Simulation summary

DFT (LDA) predicts that titanium triselenide (space group P2_1/m) (remark: doubtful: it includes the strain energy of another functional's geometry) has a ΔH_f of -0.86 eV per atom.
hybrid DFT (HSE06) predicts that As1 Ba1 Be2 P1 (space group I4mm) has a ΔH_f of -0.79 eV per atom.
DFT (r2SCAN) gives In5 N3 P2 (space group R-3m) a ΔH_f of 0.17 eV per atom.
SCAN gives intermetallic SrTiPt2Al (space group I-4m2) (remark: doubtful: it includes the strain energy of another functional's geometry) a ΔH_f of -1.11 eV per atom.
DFT (PBEsol) predicts that intermetallic VRuPt2 (space group P4/mmm) has a ΔH_f of -0.39 eV per atom.
RPA@r2SCAN predicts that tantalum vanadium carbide (TaV2C2) (space group R-3m) has a ΔH_f of -0.58 eV per atom.
DFT (PBEsol) predicts that GaAlNAs (space group P-4m2) has a ΔH_f of -0.36 eV per atom.
r2SCAN+rVV10 predicts that TaAuAl (space group P-62m) has a ΔH_f of -0.10 eV per atom.